First-principles data

| compound | symmetry | system | functional | remark | result |
|---|---|---|---|---|---|
| KLiO8I2 | R-3m | at 2.5 GPa | PBE | doubtful | harmonic average of the effective mass of holes over crystal directions 2.208 m₀ |
| lithium lutetium aluminum sulfide (LiLu4AlS8) | #216 | - | PBEsol | - | harmonic average of the effective mass of holes over crystal directions 0.542 m₀ |
| silver aluminum indium telluride (Ag2AlInTe4) | #82 | - | AM05 | - | harmonic average of the effective mass of holes over crystal directions 0.198 m₀ |
| Mg1 O6 Si2 Zn1 | #146 | - | PBE | doubtful | harmonic average of the effective mass of holes over crystal directions 2.670 m₀ |
| ordered Si2.5Ge0.5N4 | #9 | -2.4% uniaxial strain along [100] | revPBE+D3(BJ) | doubtful | harmonic average of the effective mass of holes over crystal directions 1.487 m₀ |
| indium gallium aluminum nitride (InGaAl2N4) | #6 | -2.4% biaxial strain in the (010) plane | PBEsol | - | harmonic average of the effective mass of holes over crystal directions 0.624 m₀; energy relative to the unstrained structure 15.39 meV per atom; mean biaxial stress (tension positive) -8.501 GPa |
| ordered In0.8Al0.2N | #166 | - | PBE | doubtful | harmonic average of the effective mass of holes over crystal directions 0.643 m₀ |
| TaVMoO8 | Cm | +2% uniaxial strain along [001] | r2SCAN+rVV10 | - | harmonic average of the effective mass of holes over crystal directions 2.378 m₀ |